Within DFT-HSE06, tetragonal Ni2AuAl in P4/mmm, tetragonal is found to have an elastic stiffness coefficient c13 of 151.7 GPa, an elastic stiffness coefficient c33 of 257.2 GPa, an elastic stiffness coefficient c44 of 125.8 GPa, a Poisson's ratio (Voigt–Reuss–Hill average) of 0.291, a polycrystalline longitudinal elastic wave velocity vl of 5.210 km s⁻¹ and a transverse acoustic velocity vT in polycrystalline form of 2.829 km s⁻¹.